With DFT-PBEsol, we obtain for a free-standing 2D crystal of SnS2 (tin sulfide) an electron affinity χ of 5.2 eV.

With PBE+D3, we obtain for a sheet of MgZnCl4 an electron affinity χ of 3.1 eV.

With PBE+D3, we obtain for a free-standing 2D crystal of FH6PSi (remark: doubtful) an electron affinity χ of 1.9 eV.

With DFT-PBE, we obtain for a free-standing 2D crystal of FeCl3 (iron chloride) (remark: not the ground state) an electron affinity χ of 6.8 eV.

Calculations on a free-standing 2D crystal of ordered SnS0.5Se0.5 (uniaxial strain of +1.2% parallel to the shortest primitive vector) with rev-vdW-DF2 (remark: doubtful) yield an electron affinity χ of 3.5 eV.

With DFT-PBEsol, we obtain for a sheet of NaBiCl4 (+1% biaxial strain in its plane) an electron affinity χ of 4.7 eV.

Calculations on a free-standing 2D crystal of ITe with DFT-PBEsol yield an electron affinity χ of 4.6 eV.

With DFT-PBE, we obtain for a free-standing 2D crystal of Sb2SeTe2 (uniaxial strain of +2% parallel to the shortest primitive vector) an electron affinity χ of 4.5 eV.

With PBE0@PBE, we obtain for a sheet of BaIn2Te4 (on the lattice of BaBi2Te4) an electron affinity χ of 4.6 eV.

With hybrid DFT (HSE06), we obtain for a free-standing 2D crystal of ordered W0.5Mo0.5S2 an electron affinity χ of 3.9 eV.

Calculations on a free-standing 2D crystal of ordered Sn0.5Ge0.5Se with PW91 (remark: doubtful) yield an electron affinity χ of 3.8 eV.

Calculations on a free-standing 2D crystal of AsP with PBE+D3 yield an electron affinity χ of 3.9 eV.

Calculations on a free-standing 2D crystal of ordered Bi2S1.5Se1.5 with PBEsol+D3 yield an electron affinity χ of 5.5 eV.

With DFT (LDA), we obtain for a free-standing 2D crystal of InGaSe3 (indium gallium selenide) (remark: doubtful) an electron affinity χ of 6.1 eV.

Calculations on a free-standing 2D crystal of ordered GaTe0.5Se0.5 with DFT-PBE (remark: doubtful) yield an electron affinity χ of 4.0 eV.

With DFT-PBE, we obtain for a free-standing 2D crystal of HfO2 (hafnium oxide) (strained -1.2% along both in-plane axes) an electron affinity χ of 3.1 eV.

Calculations on a free-standing 2D crystal of ordered MoS1.5Se0.5 with DFT (r2SCAN) (remark: doubtful) yield an electron affinity χ of 3.9 eV.

With DFT-PBE, we obtain for a sheet of As2Sb2Se3Te3 (remark: doubtful) an electron affinity χ of 4.7 eV.

Calculations on a sheet of GeInSbSe4 with rSCAN (remark: doubtful) yield an electron affinity χ of 5.2 eV.

Calculations on a free-standing 2D crystal of CrGeTe3 (strained +1.2% along both in-plane axes) with DFT-PBE yield an electron affinity χ of 4.6 eV.

With DFT (LDA), we obtain for a sheet of ZrS2 (+4% uniaxial strain along a shortest lattice vector, other dimensions held) an electron affinity χ of 5.4 eV.

With HSE06@PBE, we obtain for a sheet of PbSe (+1.2% biaxial strain in its plane) an electron affinity χ of 3.1 eV.

Calculations on a free-standing 2D crystal of Ga3SSe2 with PBE0@PBE (remark: doubtful) yield an electron affinity χ of 3.0 eV.

Calculations on a free-standing 2D crystal of SnZrTiS6 (tin zirconium titanium sulfide) with PW91 yield an electron affinity χ of 6.0 eV.